Simulation summary

## Cs2PbSnTe4 (space group I-42m, No. 121)
r2SCAN+rVV10 results
bulk modulus: 17 GPa